compound & symmetry & theory & result \\
\hline
BaIrIn₄ & Pmma, No. 51 & r2SCAN meta-GGA & color coordinate L* 81; a* value 0.00; b* 4; C* 4 \\
PdCrSbO₆ & P4₂nm, No. 102 & r²SCAN+U & splitting between the top valence band and the next same-spin band 0.00 eV \\
Sn & P6₃/mmc, No. 194 & r2SCAN meta-GGA & bare Drude plasma energy 9.98 eV; lowest principal unscreened plasma frequency 9.86 eV; lowest plasmon energy 13.38 eV; localised surface plasmon Q factor (−ε_1/ε_2) for 633 nm light 1.7; absorptance averaged over the solar spectrum in the opaque limit 12 %; T_vis of a 10 nm film 9 % \\
CeTcPH & P4/nmm, No. 129 & r2SCAN meta-GGA & EFG tensor eigenvalue V_zz for H -0.06 ×10²¹ V/m²; EFG asymmetry parameter η at the H site 0.00; magnitude of e²qQ/h at the H site 0.0043 MHz; highest nuclear quadrupole resonance frequency of hydrogen 0.0032 MHz \\